Calculated properties

In experiments on ZnO (wurtzite, P63mc), the electron affinity is 4.35 eV. At the LDA level, the (110) surface of ZnO in F-43m (9.7 Å film) shows an electron affinity of 5.15 eV. At the r2SCAN level, a neutral O monovacancy in a sheet of LiOH (periodic cell with 24 atoms) (remark: doubtful) shows an electron affinity of 1.19 eV. At the PBE level, the (11-20) surface plane of Cu2InGaO4 in P-3m1 (8.0 Å thick film) shows an electron affinity of 4.42 eV. When SnS2 (P-3m1) is measured, the electron affinity is 4.2 eV. According to LDA, a sheet of 2H-SnS2 in P-3m1 (2 layers) has an electron affinity of 5.48 eV. At the PBEsol level, a film with its surfaces parallel to the (110) planes of TiSnS4 (thickness t ≈ 8 Å (ordered-cell indices), Te substitution at the outermost S sites) shows an electron affinity of 5.49 eV. At the PBEsol level, the (0 1 0) surface plane of CdZnSe2 in Cm (8.3 Å thick film) shows an electron affinity of 4.05 eV. At the PBEsol level, a film with its surfaces parallel to the (100) planes of Mg4ZnO5 (thickness ≈ 9 Å, indexed as {211} in the underlying cubic cell, Sn substituted for the outermost Mg) shows an electron affinity of 4.45 eV. According to PBE, a 2D sheet of CdCl2-type CoCl2 (4-layer) has an electron affinity of 5.85 eV.